Computed values

According to r²SCAN, tetragonal Au₆CrPd (P4/mmm) has a calculated band gap of 0.00 eV.
At the r²SCAN level, CaCr2As2 (I4/mmm) shows a calculated band gap of 0.00 eV.
According to r²SCAN, tetragonal AgCr₂O₈Pm (I4̄m2) (remark: 4f levels left out) has a calculated band gap of 1.50 eV.
According to r²SCAN, rhombohedral DyLi₄Sc₃Se₈ (R3̄m) (remark: 4f levels left out) has a calculated band gap of 1.57 eV.
At the HSE06 level, AgClO4·H2O (Pbca) shows a calculated band gap of 4.96 eV.
According to HSE06, triclinic Cl₆K₂U (P1̄) has a calculated band gap of 3.24 eV.
At the r2SCAN+rVV10 level, monoclinic Ag₂K₂PuSe₄ (C2/m) shows a calculated band gap of 0.25 eV.
According to HSE06, Na2CdGeS4 (I-4) has a calculated band gap of 3.41 eV.
At the HSE06 level, triclinic C₁₇H₁₄ClNO₂ (P1̄) shows a calculated band gap of 3.52 eV.
According to r2SCAN+rVV10, monoclinic I₄In₂KTl (P2/m) has a calculated band gap of 1.92 eV.
According to HSE06, orthorhombic Cd₂F₈MoNa (Cmmm) has a calculated band gap of 2.98 eV.
At the HSE06 level, Rb3Zn2CoF9 (P-3m1) shows a calculated band gap of 5.16 eV.
According to r2SCAN+U+rVV10, trigonal Br₆PbTlV (P312) has a calculated band gap of 0.99 eV.
According to HSE06, PtAu2F8 (P-1) has a calculated band gap of 1.36 eV.
At the HSE06 level, SrIn2UCl8 (Pmmm) shows a calculated band gap of 1.52 eV.
At the r2SCAN+U level, monoclinic Ca₁₂Co₇FeO₂₄ (P2) shows a calculated band gap of 1.44 eV.